formula & space group & theory & result \\
\hline
Ba$_2$HgS$_3$ & Pnma & DFT-HSE06 & lattice constant a 8.981 Å; lattice constant b 4.358 Å; lattice constant c 17.38 Å \\
TaAg$_4$ & I4/m & DFT-r2SCAN & lattice constant a 6.384 Å; lattice constant c 4.197 Å; density 11.89 g/cm³; mean distance to the nearest neighbour 2.842 Å; mean distance from Ag to its 12 nearest neighbours 2.895 Å \\